| Compound | System | Theory | Remark | Initial-state chemical shift of the In 1s binding energy from its mean in the defect-free film [eV] | Initial-state In 1s core-level binding energy shift relative to the same atom in the defect-free structure [eV] |
|---|---|---|---|---|---|
| amorphous InGaZnO4 of low density (5.53 g/cm³) | In atom (bonded to 5 O; 3.94 Å from the defect) at interstitial H (charge +1; as a hydroxyl; nearest metals Ga at 2.4 Å, Ga at 2.6 Å, Zn at 2.6 Å, Zn at 2.9 Å and Ga at 3.0 Å) | r²SCAN | not checked against measurements; a learned potential made the glass; without the cell's charged background, about 0.2 eV higher per unit of positive charge; with the core hole its sign may differ | 0.36 | 0.13 |